crystal & case & functional & remark & shortest Si-Mo distance (adsorbate Si, surface Mo) [angstrom] & shortest bond between an Si atom of the adsorbate and an Si atom of the surface [angstrom] & shortest H-Mo distance (adsorbate H, surface Mo) [angstrom] & shortest I-Si distance (adsorbate I, surface Si) [angstrom] & longest I-Si bond length in the adsorbate [angstrom] & d(Si–H) in the adsorbate [angstrom] \\
\hline
SiHI2 adsorbed on I-precovered (5.9 nm⁻²) Si-terminated Mo3Si(110) & 1.35 nm² surface supercell & rev-vdW-DF2 & the layer rearranges into a higher form than its reference, and a lower one may exist & 2.50 & 2.69 & 1.84 & 3.08 & 2.56 & 1.64 \\